When the Gd-In compound Gd2In in P63/mmc, no. 194 is calculated with r²SCAN, the L* is 73, the CIELAB a* is 5, the CIE b* is 1 and the metric chroma C*_ab is 5. We ran r²SCAN on Ti3AgN (titanium silver nitride) in Pm-3m, no. 221 and found that its L* is 79, its CIELAB a* is -5, its CIE b* is 6 and its metric chroma C*_ab is 8. We ran r²SCAN on SrCaGe4 (strontium calcium germanide) in Immm, no. 71 and found that its L* is 69, its CIELAB a* is 2, its CIE b* is -9 and its metric chroma C*_ab is 9. We ran r²SCAN on PdAg3 in Pmmn and found that its L* is 78, its CIELAB a* is 3, its CIE b* is 1 and its metric chroma C*_ab is 4. When the Cr-Pd-Al compound CrPdAl2 in P4/mmm, no. 123 is calculated with r²SCAN, the L* is 74, the CIELAB a* is 3, the CIE b* is -2 and the metric chroma C*_ab is 4. When Au8Zn2Si (gold zinc silicide) in Immm, no. 71 is calculated with r²SCAN, the L* is 86, the CIELAB a* is 2, the CIE b* is 8 and the metric chroma C*_ab is 9. When the Ni-Pd-Zn-Ga compound NiPdZnGa in P4mm, no. 99 is calculated with r²SCAN, the L* is 74, the CIELAB a* is 4, the CIE b* is 10 and the metric chroma C*_ab is 10. When rock-salt LuSe is calculated with r²SCAN, the L* is 82, the CIELAB a* is 2, the CIE b* is 29 and the metric chroma C*_ab is 29. When the Ni-Rh-Ga compound Ni4Rh4Ga in I4/mmm, no. 139 is calculated with r²SCAN, the L* is 87, the CIELAB a* is 1, the CIE b* is 4 and the metric chroma C*_ab is 4. When the Sc-Ga compound ScGa2 in Imma, no. 74 is calculated with r²SCAN, the L* is 77, the CIELAB a* is -2, the CIE b* is -2 and the metric chroma C*_ab is 3. We ran r²SCAN on ScCo6Si6 in P6/mmm and found that its L* is 66, its CIELAB a* is 8, its CIE b* is -10 and its metric chroma C*_ab is 13. We ran r²SCAN on NiRhGe2 (nickel rhodium germanide) in Pmn21, no. 31 and found that its L* is 78, its CIELAB a* is 1, its CIE b* is 2 and its metric chroma C*_ab is 2. We ran r²SCAN on Ta3Nb in Fm-3m and found that its L* is 70, its CIELAB a* is 7, its CIE b* is -5 and its metric chroma C*_ab is 9. We ran r²SCAN on the Sr-Cu-Au compound Sr4Cu3Au in Pmm2, no. 25 and found that its L* is 82, its CIELAB a* is -4, its CIE b* is 11 and its metric chroma C*_ab is 12. We ran r²SCAN on MgIrPdSn in F-43m and found that its L* is 72, its CIELAB a* is 2, its CIE b* is 12 and its metric chroma C*_ab is 12. We ran r²SCAN on the Ru-Ir-Pd-Pt compound RuIrPdPt in P4mm, no. 99 and found that its L* is 91, its CIELAB a* is 1, its CIE b* is 3 and its metric chroma C*_ab is 3. When beta-Cu3Sb is calculated with r²SCAN, the L* is 86, the CIELAB a* is -1, the CIE b* is -1 and the metric chroma C*_ab is 1. We ran r²SCAN on V3Fe2Pt3 in Immm and found that its L* is 80, its CIELAB a* is 0.00, its CIE b* is -3 and its metric chroma C*_ab is 3. When Pd6SnB2 (palladium tin boride) in C2/m, no. 12 is calculated with r²SCAN, the L* is 76, the CIELAB a* is 1, the CIE b* is 2 and the metric chroma C*_ab is 2. We ran r²SCAN on Ti5TaC6 in C2/m and found that its L* is 73, its CIELAB a* is 1, its CIE b* is -1 and its metric chroma C*_ab is 1. We ran r²SCAN on the La-Zr-Ir-Ga compound La2ZrIr4Ga3 in P-4m2, no. 115 and found that its L* is 75, its CIELAB a* is 1, its CIE b* is -1 and its metric chroma C*_ab is 1. We ran r²SCAN on the Ta-V-Ir compound Ta3VIr4 in P2/m, no. 10 and found that its L* is 77, its CIELAB a* is -1, its CIE b* is -5 and its metric chroma C*_ab is 5. When Tl4Sn5Sb8Se24 in C2/m, no. 12 is calculated with r2SCAN+rVV10, the L* is 72, the CIELAB a* is 0.00, the CIE b* is -4 and the metric chroma C*_ab is 4. When the Sr-Ga-Al compound SrGa2Al2 in I4/mmm, no. 139 is calculated with r²SCAN, the L* is 81, the CIELAB a* is -4, the CIE b* is -1 and the metric chroma C*_ab is 4.